crystal & space group & system & theory & remark & substitution energy [eV] \\
\hline
Ge5Si & R32 & P substituting for Si, 1 in 8 & HSE06 & doubtful: it includes the strain energy of another functional's geometry & 0.71 \\
IrGe₄ & #152 & Na substitutional on Ge (site 2 of 3), 1 in 24 & HSE06 & - & 1.37 \\
Sr₂AgGeSi₂ & #69 & C substitutional on Si, 1 in 8 & PET-OMAD-S (machine-learned potential) & - & 2.42 \\
Sr3NiIrO6 & R-3c & Al substituting for Ni, 1 in 4 & r2SCAN & - & -4.55 \\
Hf3TiS5Se3 & Cm & P substituting for Se (next to 2 Hf and 1 Ti), 1 in 9 & PET-OMAD-S+D3(BJ) (machine-learned potential) & - & 1.81 \\
Heusler HfCo₂Sn & - & Ni substitutional on Co, 1 in 16 & r2SCAN & doubtful & -0.09 \\
FeCoNiB₃ & #8 & Cu substitutional on Ni (site 2 of 2), 1 in 6 & PBEsol & - & 1.32 \\
Nb₃Rh & #223 & Ta substitutional on Nb, 1 in 24 & r2SCAN & - & -0.07 \\
L12 trinickel silicide & - & Bi substitutional on Si, 1 in 8 & r2SCAN+rVV10 & doubtful: it includes the strain energy of another functional's geometry & 3.18 \\
MoCr₄Pt & #216 & Mn substitutional on Cr, 1 in 16 & LAK & doubtful: it includes the strain energy of another functional's geometry & 0.14 \\
Mg₆Pt₅Au & #10 & Ag substitutional on Mg (next to 2 Au, 4 Mg and 6 Pt), 1 in 12 & MACE-MPA-0 (machine-learned potential) & - & 1.39 \\
Y2Au2Pb & P42/mnm & Sn substituting for Pb, 1 in 8 & HSE06 & doubtful: it includes the strain energy of another functional's geometry & -0.25 \\
WIr₂In & #123 & Ag substitutional on In, 1 in 8 & SOGGA & - & 0.05 \\
D03 Fe₃Ga & - & Mg substitutional on Ga, 1 in 8 & PBEsol & - & 1.62 \\
Ca₂SnO₄ (dicalcium stannate) & #55 & Ag substitutional on Ca, 1 in 8 & vdW-DF & doubtful: it includes the strain energy of another functional's geometry & 6.92 \\
double perovskite Ba₂YSbO₆ & - & Hf substitutional on Y, 1 in 4 & PBEsol & doubtful & 1.57 \\